Calculations on Cu2SnTe3 (space group Cm) with vdW-DF-cx yield a density of states within about 0.4 eV of the Fermi level of 0.231 states/eV per atom. With optB86b-vdW, we obtain for Ga substituting for B (Ga_B) in YB6 (space group Pm-3m, no. 221) (1 in 24) a density of states within about 0.4 eV of the Fermi level of 0.129 states/eV per atom. With optB86b-vdW, we obtain for TiPtO4 (space group I4_1md, no. 109) a calculated widest gap near the Fermi level of 0.649 eV and a calculated gap between filled and empty levels of 0.649 eV. With PET-OMat-S (machine-learned potential), we obtain for neutral interstitial H (H_i) in Pd4Ge (space group Cmmm, no. 65) (30-atom cell, Ge-rich) a formation energy of -0.16 eV. With HSE06 hybrid DFT, we obtain for In substituting for Si (In_Si) (next to 4 Nb, 9 Si and 1 Ti) in TiNb2Si6 (space group C222, no. 21) (1 in 24) a density of states within about 0.4 eV of the Fermi level of 0.223 states/eV per atom. Calculations on Si substituting for Sn (Si_Sn) in NiAs-type SnCu (1 in 16) with r2SCAN meta-GGA yield a lattice constant a of 4.109 Å, a lattice constant c of 5.002 Å, a mean distance from the doped site to its 6 nearest neighbours of 2.533 Å and a change in volume per atom of -1.579 %. Calculations on a neutral P self-interstitial (P_i) in In3P2Sb (space group P3m1, no. 156) (48-atom cell) with r2SCAN meta-GGA yield a largest shift of a host atom of 0.213 Å. With PET-OMat-S+D3(BJ) (machine-learned potential), we obtain for an atomically thin sheet of AgCrO3F (space group C2/m, no. 12) (1 layer) a cleavage energy of 0.40 J/m². With r2SCAN meta-GGA, we obtain for the (100) surface of V2Pd (space group P4/nmm, no. 129) (7.4 Å film) (remark: doubtful) a work function of 3.96 eV. Calculations on MnCoPd2Ni8 (space group P-1, no. 2) with BEEF-vdW (remark: doubtful: it includes the strain energy of another functional's geometry) yield an energy of mixing from CoPdNi4 and MnPdNi4 in the C2/m structure of -3.958 meV/atom. Calculations on an atomically thin sheet of NbMn2S6 with r2SCAN meta-GGA yield a work function of 5.52 eV. Calculations on a neutral Cu interstitial in MgZn4S3Te2 (space group Cm) (30-atom cell, from the pure elements) with DFT (PBEsol) yield a formation energy of 1.70 eV. Calculations on Sn substituting for Ga (Sn_Ga) (site 1 of 2) in Ga2PbBr6 (space group R3, no. 146) (1 in 8) with TM yield a net spin moment of the cell of 1 μB and a largest spin moment on one atom of 0.288 μB. Calculations on HfZr3Si8 (space group Cm, no. 8) with WC (remark: doubtful: it includes the strain energy of another functional's geometry) yield a formation energy of -0.71 eV per atom. Calculations on the (100) surface of Fe8Ir (space group I4/mmm, no. 139) (8.5 Å film) with vdW-DF-C09 yield a work function of 3.59 eV. With HSE12, we obtain for In8As7Sb (space group R3, no. 146) (remark: doubtful: the k-points may have missed a band edge, or a crossing of bands) a calculated gap between filled and empty levels of 0.034 eV. Calculations on the (11-20) surface of InSnBi (space group P3m1, no. 156) (6.8 Å film) with TM (remark: doubtful) yield a density of states within about 0.2 eV of the Fermi level of 0.336 states/eV per atom. With HSE06 hybrid DFT, we obtain for CuP4 (space group P21/c) a density of states within about 0.2 eV of the Fermi level of 0.238 states/eV per atom. With r2SCAN+rVV10, we obtain for the (110) surface of Sr3PbTe4 (space group P4/mmm, no. 123) (13.1 Å film) a surface energy of 0.40 J/m². Calculations on the (10-10) surface of YNi2Ge (space group P6_3/mmc, no. 194) (7.0 Å film) with HSEsol yield a calculated band gap of 0.00 eV. With PET-OMat-S (machine-learned potential), we obtain for neutral antisite Se on the S sublattice (Se_S) (site 1 of 5) in Zn7S5SeTe (space group R3m, no. 160) (42-atom cell, from the pure elements) a formation energy of 0.18 eV. Calculations on Sb4Se3Te3 (space group Immm, no. 71) with HSEsol yield a calculated band gap of 0.00 eV. Experimentally, Sb2Se1.5Te1.5 (alloy) has an optical gap of 0.09 eV (optical properties). With HISS+SOC, we obtain for the (10-10) surface of TaAgS2 (space group P63/mmc) (8.5 Å film) (remark: doubtful: it includes the strain energy of another functional's geometry) a surface energy of 1.12 J/m². With HSE06 hybrid DFT, we obtain for S substituting for N (S_N) in hexagonal Co3N (1 in 6) a density of states within about 0.4 eV of the Fermi level of 0.172 states/eV per atom, a spin polarisation near the Fermi level of -51.18 %, a net spin moment of the cell of 35.18 μB and a largest spin moment on one atom of 2.036 μB.